{"compound": "YPd5Ga", "space_group": "P4/mmm", "method": "DFT (r2SCAN)", "bulk modulus K [GPa]": 140}
{"compound": "PbSnO₃ (lead metastannate)", "space_group": "Fd-3m", "method": "DFT (r2SCAN)", "O quadrupolar coupling constant CQ (absolute value) [MHz]": 3.69, "highest pure quadrupole resonance frequency of oxygen [MHz]": 1.10}
{"compound": "Cu4AgAu5", "space_group": "P4/mmm", "method": "DFT (r2SCAN)", "g(EF) [per eV per atom]": 0.28}
{"compound": "CdCoF₆", "space_group": "R-3", "method": "r²SCAN+U", "E(VB) − E(VB−1) in the spin channel of the valence-band maximum [eV]": 0.00}
{"compound": "C₂₆H₂₀FeN₁₀O₄S₂", "space_group": "P-1", "method": "r²SCAN+rVV10", "calculated Eg (direct) [eV]": 0.39}
{"compound": "Na₃Sc₂SbSe₆", "space_group": "C2/m", "method": "r²SCAN shifted to the HSE06 gap", "calculated absorption onset relative to the band gap [eV]": 0.34, "direct-transition absorption onset at α = 10 × 10⁴ cm⁻¹ [eV]": 2.79, "direct absorption coefficient at 589 nm [per μm]": 0.00, "ideal PCE at 0.5 μm absorber thickness (direct transitions only) [%]": 7.0}
{"compound": "Ca₂LaAl", "space_group": "P4mm", "method": "DFT (r2SCAN)", "L* (CIELAB colour)": 80, "CIELAB a*": 6, "colour coordinate b*": -1, "chroma (C*ab)": 6}
{"compound": "Ag3Au5", "space_group": "Cmmm", "method": "DFT (r2SCAN)", "plasma energy [eV]": 7.77, "Fermi-surface rms average of vF [×10⁵ m/s]": 12.4, "electrical resistivity times electron MFP [×10⁻¹⁶ Ω m²]": 10.6, "plasma frequency along the direction where it is lowest [eV]": 7.54, "plasma frequency along the direction where it is highest [eV]": 8.02, "ρλ product along the best axis [×10⁻¹⁶ Ω m²]": 10.0}
{"compound": "Sr₂CaPt₄Ga₃", "space_group": "P-4m2", "method": "DFT (r2SCAN)", "number of electrons in occupied 5d states per Pt atom": 9.2, "platinum 5d band centre (filled states only, Fermi level at zero) [eV]": -3.32, "number of electrons in occupied 4s states per Ga atom": 1.4, "gallium 4s band centre (filled states only, Fermi level at zero) [eV]": -6.62, "number of electrons in occupied 4p states per Ga atom": 2.4, "gallium 4p band centre (filled states only, Fermi level at zero) [eV]": -3.05}
{"compound": "Ti₂Ni₂Ga", "space_group": "P4₂/mnm", "method": "DFT (r2SCAN)", "Ga quadrupolar coupling constant CQ (absolute value) [MHz]": 29.6, "highest pure quadrupole resonance frequency of gallium [MHz]": 14.8}
{"compound": "CsCu₂NbTe₄", "space_group": "Pna2₁", "method": "r²SCAN+rVV10", "Nb quadrupolar coupling constant CQ (absolute value) [MHz]": 13.6, "highest pure quadrupole resonance frequency of niobium [MHz]": 2.26}
{"compound": "CsGdTeS", "space_group": "P-6m2", "method": "r²SCAN+rVV10 shifted to the HSE06 gap", "ordinary-ray index of refraction at a wavelength of 589 nm": 2.76, "n (E ∥ c, λ = 589 nm)": 2.52}
{"compound": "Na₂MoReO₆", "space_group": "P2₁/c", "method": "r²SCAN+U", "electron effective mass at 2° from the normal to the ab plane [m_e]": 1.4, "effective electron mass at 2° to the a direction [m_e]": 3.5, "me* along b [m_e]": 3.5}
{"compound": "C₈H₂₄La₂O₂₀P₄", "space_group": "P-1", "method": "hybrid DFT (HSE06)", "calculated E_gap [eV]": 5.34}
{"compound": "Ba₃ScIrO₆", "space_group": "R-3c", "method": "r²SCAN shifted to the HSE06 gap", "long-wavelength index of refraction": 2.16, "optical dielectric constant": 4.66, "index of refraction at 589 nm": 2.23, "static electronic birefringence": 0.138, "birefringence at a wavelength of 589 nm": 0.169, "Abbe value": 22}
{"compound": "LaFeO₄", "space_group": "I4₁/amd", "method": "r²SCAN+U", "average volume per atom [Å3/atom]": 15.0}